DFT results

We ran r2SCAN+rVV10+SOC on C on Se's site beside a vacancy of Se in the same plane in free-standing monolayer 2H-MoSe2 (remark: such values missed their lab check) and found that its trap level E_t − E_v (−/2−) is 1.79 eV, its trap depth E_c − E_t (−/2−) is -0.33 eV and its (-1/-2) charge transition level relative to the vacuum level is -3.69 eV.
We ran RPBE//r2SCAN+rVV10 on the removal of one surface atom as IrO2(g) on clean Ir(111) surface after uptake of 5.2 O atoms/nm² (simulation cell with a 0.76 nm² cross-section parallel to the surface) (remark: not checked against measurements; an upper bound) and found that its energy required for removal at the least strongly held site found, any ligands being taken from the surface is 4.61 eV.
We ran RPBE on rescaled r2SCAN geometries on one S atom captured by the Ta monovacancy in tantalum mononitride (space group P-62m) (minimum-energy site among the crystallographically distinct Ta positions) (remark: not checked against measurements; the small cell strains the interstitial, raising its energy; includes the vacancy's move to another kind of site) and found that its base-10 logarithm of the number of vacancies per host atom needed to bind half of the sulfur atoms at 100 °C is -25.3, its base-10 logarithm of the number of vacancies per host atom needed to bind half of the sulfur atoms at 400 °C is -14.2 and its base-10 logarithm of the number of vacancies per host atom needed to bind half of the sulfur atoms at 800 °C is -9.1.
When Ga on Hf's site next to a vacancy of O in HfZrO4 (space group Pc) (polar orthorhombic phase, Hf and Zr in alternate (001) planes, charge -3, on the O site with 2 Hf at 2.04 to 2.14 Å and 1 Zr at 2.17 Å, atom: Hf with 6 O at 2.06 to 2.40 Å and 1 Ga at 2.81 Å, 2.1 Å from the defect) is calculated with r2SCAN ΔSCF (remark: such values missed their lab check, which had only other elements; the frozen core may make Hf's shifts 10 to 20% too large), the Hf 4f core-level binding energy shift from the defect-free crystal is -1.43 eV, the initial-state term of ΔE_B(Hf 4f) (defective minus perfect crystal) is -0.64 eV and the final-state term of the Hf 4f CLS (referenced to the defect-free bulk) is -0.79 eV.
We ran HSE06 on Sc replacing Hf near the interface of an amorphous HfO2 layer on amorphous SiO2 (0.0 Å into the amorphous HfO2 from interface 2, at a site bonded to 7 O, Fermi level at the VBM of amorphous HfO2, against hcp Sc and hcp Hf) (remark: one site in one model; a hybrid's energy for a metal is a doubtful reference; not checked against measurements) and found that its formation energy, charge state +1 is 1.63 eV, its formation energy, charge state 0 is 2.49 eV and its formation energy, charge state -1 is 3.06 eV.
We ran r2SCAN on Mo segregated at the Σ9 (114)[1-10] symmetric tilt grain boundary in fcc Rh (A = 1.23 nm² per solute) (remark: only its sign was checked against measurements; the host has moments that may be an artifact; the fracture surfaces are metastable) and found that its Rice-Wang strengthening energy per solute atom (positive = strengthening, negative = embrittling), solute in its most stable site on either fracture surface is -0.25 eV and its change in work of separation per unit area (solute at its most stable site on either fracture surface) is -0.03 J/m^2.
We ran PBEsol on r2SCAN+rVV10 geometries on bulk body-centred tetragonal (P42/mnm) ZnO (remark: not checked against measurements) and found that its total energy minus that of bulk wurtzite (B4, P63mc) is 61.9 meV per cation.
When CH4 on bare alpha-Al2O3(1-102) (non-dissociative adsorption, θ = 0.82 nm⁻²) is calculated with HSE06-D3//r2SCAN+rVV10, the electronic adsorption energy ΔE_ads, exothermic negative is -0.34 eV.
When the band of the bend of OH bonded to Hf and two Zr (the lower in wavenumber of 2 such; one mode per cell) at the reacting site after the step O-HfCl3* + H2O → O-HfCl2(OH)* + HCl (earlier: HfCl4 binds at O-H and loses Cl as HCl) on hydroxylated m-ZrO2(-111) (4.5 μ-OH per nm²) (cell covering 1.3 square nanometres) is calculated with PBEsol (remark: such values missed their lab check in r2SCAN+rVV10; the product may have lower forms), the ν̃_harm is 600 cm^-1.
We ran HSE06 on r2SCAN+rVV10 geometries on Be-doped antipolar orthorhombic Pbca HfO2 with 3.12% Be on the cation sites and 1.56% charge-compensating O vacancies on the O sites (film constrained in plane to the (001) net of the polar phase, biaxially strained by +2%, own lowest-energy orientation, alloy modeled by one Hf31BeO63 SQS) (remark: not checked against measurements) and found that its highest occupied state relative to that of the polar Pca2_1 film (anion alignment) is -0.18 eV and its CBM position referenced to the CBM of the polar Pca21 film, using anion alignment is -0.22 eV.
We ran optB88-vdW//rev-vdW-DF2 on a HI adsorbate on Al-terminated Al3Ta(110) bearing 6.5 I atoms nm⁻² (1.4 nm² of surface per periodic cell) (remark: the same calculation in rev-vdW-DF2 missed its lab check on clean surfaces; an adsorbed state may be short-lived; the layer has a lower arrangement that the search missed) and found that its change in adsorption energy relative to the clean surface (positive = weaker binding) is 0.03 eV.
We ran LAK on r2SCAN geometries on a Ga atom (bonded to 4 O; to 5 O without the defect; 2.36 Å from the defect) at an O vacancy with one H 2.9 Å away (charge -1; as H on metal; the missing O was bonded to 4 Ga; the metals nearest to the vacant site are Ga at 1.4 Å, Ga at 1.5 Å, Ga at 2.4 Å, Ga at 3.5 Å and Ga at 3.8 Å) in amorphous In-Ga mixed oxide with a molar In-to-Ga ratio of 1:5 (remark: such values missed their lab check; a learned potential made the glass; metals trap two of the electrons, and in HSE06 such forms are almost never as stable as charge +1) and found that its ⁷¹Ga quadrupole coupling C_Q (eQV_zz/h) is -15.8 MHz.
When a surface Ga atom (bonded to 3 As, and to O of the adsorbate; 0.6 Å below the adsorbate-free surface's top heavy atom) beside intact adsorbed MoO2Cl2 on bare (110) face of In0.5Ga0.5As (adsorbate coverage of 0.69 per nm²) is calculated with PBEsol ΔSCF on r2SCAN+rVV10 geometries (remark: its lab check passed, but had no case like this; the alloy is an ordered stand-in), the Ga 2p3/2 CLS relative to the substrate component is -0.02 eV.
We ran PBEsol on r2SCAN+rVV10 geometries on an anatase TiO2/HfO2 (100) superlattice (2 and 2 cation planes in turn, stress-free, space group Pmna, the ideal anatase cell's axes) (remark: this method missed its lab check; functionals give different space groups) and found that its electronic dielectric constant along a is 5.42, its ε^∞_bb is 5.23 and its cc component of the high-frequency dielectric tensor ε_∞ is 5.06.
We ran PBEsol on the band of the bend of OH bonded to Ga and In (the 4th highest in wavenumber of 4 such; one mode per cell) at the reacting site before the step O-H* + WF6 → O-WF5* + HF on a-InGaZnO4 with 6.9 surface OH sites per nm² (cell covering 1.2 square nanometres) (remark: not checked against measurements; one small patch, and a learned potential made the glass; less sure, as it couples to atoms that were held; rough, from few k-points) and found that its total in-plane IR intensity per cell (both components added) is 52 km/mol.
When the recoil ejection of OSiF2(OH) from the surface of (101) face of α-cristobalite SiO2 carrying 4.9 F per nm² and then 3.7 added HF per nm² (single trajectory, recoil energy 12.48 eV, whole OSiF2(OH) group kicked along the outward surface normal, 1 O–Si bond to the surface, group's O atom 2.60 Å below the topmost atom, 1.63 nm² cell, 0 K) is calculated with r2SCAN molecular dynamics, the force pulling the OSiF2(OH) fragment back toward the surface at 11.8 fs is 4.81 eV/Å, the force pulling the OSiF2(OH) fragment back toward the surface at 22.3 fs is 5.22 eV/Å, the force pulling the OSiF2(OH) fragment back toward the surface at 36.19 fs is 5.51 eV/Å, the force pulling the OSiF2(OH) fragment back toward the surface at 53.39 fs is 5.05 eV/Å, the force pulling the OSiF2(OH) fragment back toward the surface at 80.6 fs is 1.30 eV/Å and the force pulling the OSiF2(OH) fragment back toward the surface at 116.47 fs is 0.10 eV/Å.